First-principles data

Crystal & Symmetry & Case & Method & Result \\
\hline
Sr₃B₂O₆ & R3̄c, #167 & - & HSE06 & calculated band gap 6.28 eV \\
Eu₂AgAuAs₂ & P6̄m2, #187 & +3% uniaxial deformation along [11̄00] & PBEsol & mean transverse strain -1.062 % \\